DFT results

With PBE, we obtain for GaSBr (No. 59) a directionally averaged hole effective mass (harmonic mean) of 0.709 m_e. Calculations on Mo₄S₇Se (No. 6) (+0.75% uniaxial strain along [010]) with HSE06@PBE yield a computed E_gap of 1.2 eV. With PBEsol, we obtain for AgScS₂ (No. 160) (+1.5% shear strain between [0001] and [11-20]) a strain energy of 0.146 meV atom⁻¹ and a shear component of the stress tensor of 0.220 GPa. Calculations on Pt2Pd3Ge2Sn3 (P3m1) with r2SCAN yield a cell parameter a of 4.080 Å, a unit-cell edge length c of 13.96 Å, a density ρ of 9.987 g/cc, a mean nearest-neighbour (NN) spacing of 2.609 Å, a shortest Pd nearest-neighbour distance of 2.500 Å and a longest center-to-vertex distance in the Pd coordination polyhedron of 2.910 Å. With PBE+D2, we obtain for fluorite-type silicon dioxide a ΔE relative to Ima2 of 1158 meV atom⁻¹. With PW91, we obtain for BiNb (No. 109) (+0.8% biaxial strain in the (001) plane) an atomic volume of 23 Å³/atom. Calculations on AlInPAs (No. 25) with PBE yield a formation energy of -0.4 eV/atom. With PBE, we obtain for MnCoB₂ (No. 38) an average DOS within approximately ±0.2 eV of the Fermi level of 0.714 states/eV per atom, an avg. Fermi velocity vF of 2.186 10⁵ m/s, a spin polarisation of the electronic states near the Fermi level of -36.80 % and a largest local spin magnetic moment μ_spin of 1.635 μB. Calculations on zinc tin nitride (No. 160) (+0.75% biaxial strain in the (11-20) plane) with SevenNet-0 (machine-learned potential) yield an atomic volume of 14 Å³/atom. Calculations on HZO (No. 11) with PBEsol yield a formation energy of -3.6 eV/atom. With PBEsol, we obtain for WMoO6 (Amm2) (at 6 GPa) (remark: doubtful) a directionally averaged hole effective mass (harmonic mean) of 1.565 m_e. With PBEsol, we obtain for InAl3O6 (R3) (+2% biaxial strain in the (0001) plane) a softest optical mode frequency at q = 0 (negative if unstable) of 169.8 cm⁻¹, a mean high-frequency relative permittivity of 3.779, a static refractive index n(0) averaged over directions of 1.944 and a linear birefringence (e-ray index minus o-ray index) of -0.042. With rev-vdW-DF2, we obtain for SrSnCO (P3m1) (remark: doubtful: the gap is so narrow that the bands may be inverted) an average electron effective mass of 0.07 m_e. With rev-vdW-DF2, we obtain for Sn₂SiS₄ (No. 14) (+4.5% uniaxial strain along [010], other dimensions held) a mean nearest-neighbour (NN) spacing of 2.300 Å, a shortest Sn nearest-neighbour distance of 2.694 Å and a longest center-to-vertex distance in the Sn coordination polyhedron of 2.831 Å. With PBE, we obtain for NiPtCoCu (No. 47) an atomic volume of 13 Å³/atom. With HSE06@PBE, we obtain for InBiSe₂Te (No. 160) a computed direct band gap of 0.864 eV.